First-principles data

Compound & Case & Theory & Remark & Barrier height ΔE‡ [eV] & Transition-state energy relative to the adsorbed products [eV] & Largest energy rise from any state to any later state along the reaction coordinate, including product desorption [eV] \\
\hline
amorphous SiO2 with 4.1 OH per nm² & reaction O-H* + O-Zr(OH)3* → (O)2Zr(OH)2* + H2O (condensation; following O-H* + ZrCl4 → O-ZrCl3* + HCl and then O-ZrCl3* + H2O → O-ZrCl2(OH)* + HCl and then O-ZrCl2(OH)* + H2O → O-ZrCl(OH)2* + HCl and then O-ZrCl(OH)2* + H2O → O-Zr(OH)3* + HCl; the grafted Zr is bonded to one O and one OH of the surface), 1.45 nm² cell & rev-vdW-DF2//r2SCAN+rVV10 & not checked against measurements; may be largely strain; one patch of a glass that a learned potential made & 0.42 & 0.42 & 0.45 \\